Simulation summary

formula  symmetry  theory  result
TlRa2Cu2CmO7  No. 25  r2SCAN+U  shortest Cu–O bond length 1.96 Å; shortest Tl–O bond length 2.11 Å; Cm–O nearest-neighbor distance 2.46 Å; shortest Ra–O bond length 2.71 Å
Hf-Pd-In compound Hf3Pd4In  No. 123  r²SCAN  shortest Hf–Pd bond length 2.81 Å; shortest Pd–In bond length 2.91 Å
lanthanum magnesium copper germanide LaMgCu2Ge2  No. 164  r²SCAN  shortest Cu–Ge bond length 2.47 Å; shortest Mg–Cu bond length 2.72 Å; shortest La–Ge bond length 3.14 Å
potassium scandium neptunium telluride K3Sc3NpTe8  No. 166  r2SCAN+rVV10  shortest Sc–Te bond length 2.94 Å; shortest Np–Te bond length 3.06 Å; shortest K–Te bond length 3.47 Å
Sr-Ni-Au compound Sr3NiAu  No. 12  r²SCAN  nearest-neighbour Ni–Ni distance 2.24 Å; shortest Sr–Ni bond length 2.88 Å; nearest-neighbour Au–Au distance 3.08 Å; shortest Sr–Au bond length 3.21 Å
La2MgGe  P4/mmm  r²SCAN  nearest-neighbour La–La distance 3.06 Å; shortest La–Ge bond length 3.23 Å; shortest La–Mg bond length 3.48 Å
Ag1 S1 Se1  No. 10  r²SCAN  nearest-neighbour S–S distance 2.01 Å; nearest-neighbour Se–Se distance 2.30 Å; shortest Ag–Se bond length 2.66 Å
CmH2I  No. 166  r2SCAN+rVV10  Cm–H nearest-neighbor distance 2.27 Å; Cm–I nearest-neighbor distance 3.16 Å
Zr-Ru-In compound Zr6RuIn  No. 148  r²SCAN  shortest Zr–Ru bond length 2.71 Å; shortest Zr–In bond length 3.16 Å
rubidium selenide Rb5Se3  No. 87  r2SCAN+rVV10  nearest-neighbour Se–Se distance 2.42 Å; nearest-neighbour Rb–Rb distance 3.15 Å; shortest Rb–Se bond length 3.34 Å
sodium cadmium ruthenium oxide Na3Cd2RuO6  No. 12  r²SCAN  shortest Ru–O bond length 1.97 Å; shortest Cd–O bond length 2.30 Å; shortest Na–O bond length 2.33 Å
Cu-Ga compound Cu13Ga2  No. 2  r²SCAN  nearest-neighbour Cu–Cu distance 2.51 Å; shortest Cu–Ga bond length 2.52 Å